Calculated properties

Q: What does r2SCAN+rVV10 give for a (023)-oriented surface of LaLuSe₃ in Cmcm?
A: The surface energy is 0.81 J/m².

Q: What does HSE06 give for Li₇TaO₆ in R3?
A: The calculated least direct gap is 6.35 eV and the calculated band gap with spin-orbit coupling is 6.08 eV.